Calculated properties

Task: estimate the r²SCAN, from the optical spectrum result for Fe3Tc2Si [I41/amd].
Answer: plasma energy of the free electrons 2.19 eV

Task: estimate the r²SCAN, from the optical spectrum result for Fe5Ge2B [I4/mcm].
Answer: plasma energy of the free electrons 2.94 eV